compound  symmetry  case  method  theoretical maximum gap around the Fermi energy [eV]  theoretical occupied-unoccupied gap [eV]
ZrHfO4  P-4m2  neutral Zr-on-Hf antisite, 48-atom cell  vdW-DF-cx  4.162  4.162